Compound	Space group	Case	Functional	Remark	Hf-177 isotropic HFCC [MHz]	Dipolar ¹⁷⁷Hf hyperfine coupling constant T (A∥ = a_iso + 2T) [MHz]
orthorhombic HfO2 (hafnium oxide)	No. 29	N substituting for O, charge 0, spin 1/2, on the O site with 3 Hf at a mean 2.10 Å, about C1 symmetry, nucleus: Hf with 6 O at 2.04 to 2.23 Å and 1 N at 2.18 Å, 2.18 Å from the atom with the most spin	HSE06	the electron may be partly the host's own; the isotropic part lacks core polarization	-17.5	-0.68